First-principles data

PBEsol predicts that Rb2PdSe2 (rubidium palladium selenide) (space group Immm) has a static relative permittivity of 10.0.
r2SCAN predicts that KTlPb2Cl6 (space group R3) (+1% biaxial strain in the (10-10) plane) has a static relative permittivity of 18.4.
PBEsol predicts that ScIn2AlN4 (scandium indium aluminum nitride) (space group P2/m) has a static relative permittivity of 41.9.
PBEsol predicts that ZnLaAsO (space group R-3m) (remark: doubtful) has a static relative permittivity of 20.9.